First-principles data

[rev-vdW-DF2//r²SCAN+rVV10] β-Si₃N₄(0001) with a mixed termination of 6.0 NH₂ nm⁻² and 6.0 NH nm⁻², etch step (*N)2GeF2 + H2O(g) → (*N)GeF2(OH) + *NH (H2O breaking the Ge-N back bond; once the site has reacted with 1 HF; Ge in place of the reacting Si atom; the site also has a dative bond to *NH2), 1.50 nm² surface cell (remark: r2SCAN+rVV10 missed its lab check on barriers; a higher saddle may lie on the way): activation energy Ea with respect to the adsorbed reactant state = 1.16 eV, ΔETS vs. isolated reactants = 0.56 eV, ΔE‡_rev = 0.86 eV
[rev-vdW-DF2//r²SCAN+rVV10] H-passivated Si(110) with a single H bonded to every outermost Si atom, reaction Si-H* + BCl3 → Si-BCl2* + HCl, 1.25 nm² supercell (remark: r2SCAN+rVV10 missed its lab check on barriers): reaction barrier from the adsorbed state = 1.83 eV, saddle-point energy relative to the isolated reactants = 1.55 eV
[r²SCAN+rVV10] amorphous SiO2 with 4.1 OH per nm², reaction OH* + tBuCOOH → O2CtBu* + H2O (tBuCOOH = pivalic acid), 1.45 nm² cell (remark: this method missed its lab check on barriers; one patch of a glass that a learned potential made; the saddle covers only part of the step; the slab has a lower form): reaction barrier from the adsorbed state = 1.21 eV, saddle-point energy relative to the isolated reactants = -0.11 eV
[r²SCAN+rVV10] aminated monoclinic HfO2(001), with 3.8 bridging NH2 and 3.8 bridging OH per nm², reaction N-H* + SiMe3(NMe2) → N-SiMe3* + HNMe2 (first ligand exchange), 1.06 nm² surface cell (remark: this method missed its lab check on barriers): energy barrier measured from the adsorbed state = 1.54 eV, energy of the transition state above the separated reactants = 0.82 eV, Ea,rev (from adsorbed products) = 1.49 eV, overall activation energy, largest rise from any state to a later one, with desorption included = 1.54 eV
[HSE06-D3(BJ)//r²SCAN+rVV10] otherwise adsorbate-free Si(001) 2×1 surface with one Ge atom in the subsurface directly under the adsorption site, reaction SiH2Cl* → SiH2* + Cl* (decomposition of an adsorbed fragment; the group's Cl moves to a surface Si atom that is three or more bonds from its site, and its Si atom bonds to a surface Si atom that is two bonds from its site) at the two atoms of one dimer (Si-SiH2Cl and Si-Cl), 2.36 nm² surface cell (remark: r2SCAN+rVV10 missed its lab check on barriers; a state with two lone dangling bonds may have a lower, spin-polarized form): forward reaction barrier, Ea,fwd = 0.62 eV, backward reaction barrier = 1.25 eV
[rev-vdW-DF2//r²SCAN+rVV10] otherwise clean Si(001)-2×1, with one C atom just under the site, reaction PH2* → PH* + H* (decomposition of an adsorbed fragment; the group's H moves to a surface Si atom that is three or more bonds from its site, and its P atom bonds to a surface Si atom that is two bonds from its site) at the two atoms of one dimer (Si-PH2 and Si-H), 2.36 nm² cell (remark: r2SCAN+rVV10 missed its lab check on barriers): energy barrier measured from an intermediate = 0.78 eV, backward reaction barrier = 1.94 eV
[RPBE//r²SCAN+rVV10] otherwise Cl-passivated Ge(001)-2×1 surface, reaction PH3(g) → PH2* + H* (dissociative adsorption) at the two atoms of one dimer (bare Ge and bare Ge), 2.56 nm² surface cell (remark: r2SCAN+rVV10 missed its lab check on barriers): energy barrier measured from the adsorbed state = 1.14 eV, energy of the transition state above the separated reactants = 0.35 eV, backward reaction barrier = 1.24 eV
[r²SCAN+rVV10] bare W(110) surface, reaction Mo(C6H6)2 → C12H11Mo* + H* (by C-H scission) at a full inhibitor layer of bis(dimethylamino)dimethylsilane (bound by SiMe2(NMe2)2 → SiC4H12N* + C2H6N*; 1.3 per nm²), less one molecule per cell,, 1.48 nm² supercell (remark: not checked against measurements): reaction barrier from the adsorbed state = 0.36 eV
[optB88-vdW//r²SCAN+rVV10] bare (100) face of TiN, reaction [C4H7O]* + Ru(PhEt)(Et-chd) → [C4H7O]Ru(PhEt)* + Et-chd (Ru(PhEt)(Et-chd) = (1-ethyl-1,4-cyclohexadiene)(ethylbenzene)ruthenium) at a full inhibitor layer of butanal (bound by butanal → C4H7O* + ½ H2; 5.6 per nm²), 1.78 nm² supercell (remark: not checked against measurements; from a constrained structure, not a true saddle; its electronic state is in doubt): reaction barrier from the adsorbed state = 5.14 eV
[RPBE//r²SCAN+rVV10] bare AlN(101̄0) facet, reaction SiMe3(NMe2) → SiMe3* + NMe2* (dissociative adsorption), 0.93 nm² surface cell (remark: r2SCAN+rVV10 missed its lab check on barriers): energy barrier measured from the adsorbed state = 0.49 eV, energy of the transition state above the separated reactants = 0.16 eV, backward reaction barrier = 0.82 eV
[rev-vdW-DF2//r²SCAN+rVV10] Ru(0001) with 1.0 Br per nm² on its terrace, etch step *RuBr + *Br → RuBr2(g) (the Ru is an adatom, and takes Br from the terrace), 1.01 nm² cell (remark: not checked against measurements; a higher saddle may lie on the way; its electronic state is in doubt): ΔE‡ = 0.18 eV
[optB88-vdW//r²SCAN+rVV10] bare Mo(110), reaction CF3C2H4SH → C3H4F3S* + H* (by S-H scission), 1.12 nm² cell (remark: r2SCAN+rVV10 missed its lab check on barriers): reaction barrier from the adsorbed state = 0.22 eV, saddle-point energy relative to the isolated reactants = -1.47 eV